DFT results

1. gas-phase reaction SiH2I2 → SiHI + HI: CCSD(T)//ωB97M-V (remark: not checked against measurements; the saddle lies below the separated products) activation enthalpy at 298 K (one step) 237.0 kJ/mol
2. gas-phase reaction YH3 + H2O → YH2(OH) + H2: PBE0-D3(BJ) (remark: not checked against measurements; the reactants first form a complex; the barrier from the reactants' complex may be much higher) activation enthalpy at 298 K (one step, from separated reactants) -116.2 kJ/mol, activation entropy at 298 K and 1 bar (one step, from separated reactants) -133 J/(mol K)
3. gas-phase reaction of Co(CH<sub>2</sub>CHCH<sub>2</sub>)(CO)<sub>2</sub> with HCl giving the oxidative-addition product CoH(CH<sub>2</sub>CHCH<sub>2</sub>)Cl(CO)<sub>2</sub>: PBE0-D3(BJ)//ωB97X-D3(BJ) (remark: the same calculation in ωB97M-V missed its lab check on activation energies) activation enthalpy at 298 K (from separated reactants, singlet path) 33.2 kJ/mol
4. gas-phase reaction HfCpCl3 + Si(OH)(OSiH3)3 → Hf(OSi(OSiH3)3)CpCl2 + HCl, second reactant: a molecular model of a lone silanol; surface modeled: silica: ωB97M-V//ωB97X-D3(BJ) (remark: not checked against measurements; the saddle lies below the separated products) activation enthalpy at 298 K (from separated reactants, singlet path) -12.6 kJ/mol
5. the gas-phase reaction Si(OCH3)3(CH2CH2CH3) + cyclo[CH2SiH2CH2SiH2] → Si(OCH3)2(CH2CH2CH3)(CH2SiH2CH2SiH2OCH3), second reactant: a molecular model of a carbosilane ring of two Si; surface modeled: a low-k organosilicate: r2SCAN-D4//ωB97X-D3(BJ) (remark: not checked against measurements) activation enthalpy at 298 K (from separated reactants, singlet path) 143.1 kJ/mol
6. gas-phase reaction Zr(NEtMe)(OMe)3 → ZrH(OMe)3 + MeN=CHMe: r2SCAN-D4//PBE0-D3(BJ) (remark: not checked against measurements; the saddle lies below the separated products) activation enthalpy at 298 K (one step) 151.2 kJ/mol
7. the gas-phase reaction ZrH4 + H2O → ZrH3(OH) + H2: ωB97M(2)//PBE0-D3(BJ) (remark: not checked against measurements; the reactants first form a complex; the barrier from the reactants' complex may be much higher) activation enthalpy at 298 K (one step, from separated reactants) -56.0 kJ/mol
8. gas-phase reaction CH3C(O)OH + cyclo[CH2SiH2CH2SiH2] → CH3SiH2CH2SiH2OC(CH3)O, second reactant: a molecular model of a carbosilane ring of two Si; surface modeled: a low-k organosilicate: r2SCAN-D4//ωB97X-D3(BJ) (remark: not checked against measurements) activation enthalpy at 298 K (from separated reactants, singlet path) 78.8 kJ/mol
9. gas-phase reaction Zn(NiPr2)2 → ZnH(NiPr2) + iPrN=CMe2: CCSD(T)//PBE0-D3(BJ) (remark: not checked against measurements) activation enthalpy at 298 K (one step) 166.9 kJ/mol
10. the gas-phase reaction Zn(OEt)2 + H2O → Zn(OH)(OEt) + EtOH: ωB97M(2)//PBE0-D3(BJ) (remark: not checked against measurements; the saddle lies below the separated products; the reactants first form a complex; the barrier from the reactants' complex may be much higher) activation enthalpy at 298 K (one step, from separated reactants) -20.8 kJ/mol
11. gas-phase reaction Zr(MeCp)2Me(OMe) + H2O → Zr(MeCp)2(OH)(OMe) + CH4: r2SCAN-D4//PBE0-D3(BJ) (remark: not checked against measurements; the barrier from the reactants' complex may be much higher) activation enthalpy at 298 K (one step, from separated reactants) 27.0 kJ/mol
12. bimolecular gas-phase exchange ZrCl<sub>4</sub> + SiH(CH<sub>3</sub>)<sub>3</sub> → ZrHCl<sub>3</sub> + SiCl(CH<sub>3</sub>)<sub>3</sub>: r2SCAN-D4//ωB97X-D3(BJ) (remark: not checked against measurements; the saddle lies below the separated products) activation enthalpy at 298 K (from separated reactants, singlet path) 88.6 kJ/mol
13. gas-phase reaction Hf(vinyl)(OMe)3 → HfH(OMe)3 + C2H2: ωB97M(2)//PBE0-D3(BJ) (remark: not checked against measurements) activation enthalpy at 298 K (one step) 201.3 kJ/mol
14. gas-phase reaction TeH(SH) → Te + H2S: PBE0-D3(BJ) (remark: not checked against measurements; the products need a change of spin) activation enthalpy at 298 K (one step) 130.9 kJ/mol, activation entropy at 298 K and 1 bar (one step) -4 J/(mol K)
15. the gas-phase reaction Si3H8 → Si2H6 + SiH2: PBE0-D3(BJ)//ωB97M-V (remark: the same calculation in ωB97M-V missed its lab check on main-group barriers; the saddle lies below the separated products) activation enthalpy at 298 K (one step) 166.9 kJ/mol
16. gas-phase reaction Hf(CH3)2Cp2 + SiH3NHSiH3 → Hf(N(SiH3)2)(CH3)2Cp + CpH, second reactant: a molecular model of an imide bridge; surface modeled: silicon nitride: ωB97M-V//ωB97X-D3(BJ) (remark: not checked against measurements) activation enthalpy at 298 K (from separated reactants, singlet path) 126.4 kJ/mol
17. gas-phase reaction Ni(CH2CHCH2)Cp → Ni + cyclo[CH(CH2CHCH2)CHCHCHCH]: RPBE//PBE0-D3(BJ) (remark: the same calculation in ωB97M-V missed its lab check on main-group barriers; the saddle lies below the separated products; the products need a change of spin) activation enthalpy at 298 K (one step) 172.9 kJ/mol
18. gas-phase protolysis Co(acac)2 + HCl → Co(acac)Cl + Hacac, Hacac: acetylacetone (enol), acac: acetylacetonate: PW6B95-D3(BJ)//ωB97X-D3(BJ) (remark: the same calculation in ωB97M-V missed its lab check on activation energies; the saddle lies below the separated products) activation enthalpy at 298 K (from separated reactants, quartet path) 5.7 kJ/mol
19. bimolecular gas-phase exchange SiHCl<sub>3</sub> + SiH<sub>3</sub>N(CH<sub>3</sub>)<sub>2</sub> → SiHCl<sub>2</sub>N(CH<sub>3</sub>)<sub>2</sub> + SiH<sub>3</sub>Cl: CCSD(T)//ωB97X-D3(BJ) (remark: not checked against measurements; part of the path wasn't followed, so the barrier may be higher) activation enthalpy at 298 K (from separated reactants, singlet path) 51.1 kJ/mol
20. gas-phase reaction B(iBu)Cl2 → BHCl2 + Me2C=CH2: PBE0-D3(BJ) (remark: the same calculation in ωB97M-V missed its lab check; the saddle lies below the separated products) activation enthalpy at 298 K (one step) 129.6 kJ/mol, activation entropy at 298 K and 1 bar (one step) -19 J/(mol K)
21. gas-phase reaction SbH2(NEtMe) → SbH3 + MeN=CHMe: ωB97M-V//PBE0-D3(BJ) (remark: not checked against measurements) activation enthalpy at 298 K (one step) 261.0 kJ/mol, Gibbs energy of activation at 298 K and 1 bar (one step) 261 kJ/mol, Gibbs energy of activation at 500 K and 1 bar (one step) 260 kJ/mol, Gibbs energy of activation at 700 K and 1 bar (one step) 260 kJ/mol
22. silylation channel of the gas-phase RhH(CO)<sub>4</sub> + Si<sub>2</sub>H<sub>6</sub> reaction leading to Rh(SiH<sub>3</sub>)(CO)<sub>4</sub> + SiH<sub>4</sub>: PW6B95-D3(BJ)//ωB97X-D3(BJ) (remark: not checked against measurements) activation enthalpy at 298 K (from separated reactants, singlet path) 193.6 kJ/mol
23. gas-phase reaction Sc(OtBu)3 + NH3 → Sc(NH2)(OtBu)2 + tBuOH: r2SCAN-D4//PBE0-D3(BJ) (remark: not checked against measurements; the saddle lies below the separated products; the reactants first form a complex; the barrier from the reactants' complex may be much higher) activation enthalpy at 298 K (one step, from separated reactants) -35.4 kJ/mol
24. the gas-phase reaction Mo(MeCp)(CO)(NO) + cyclo[NHSiH2NHSiH2] → MoH(cyclo[NSiH2NHSiH2])(MeCp)(CO)(NO), second reactant: a molecular model of a silazane ring of two Si; surface modeled: silicon nitride: ωB97M-V//ωB97X-D3(BJ) (remark: not checked against measurements; a structure keeps a stray imaginary mode) activation enthalpy at 298 K (from separated reactants, singlet path) -13.4 kJ/mol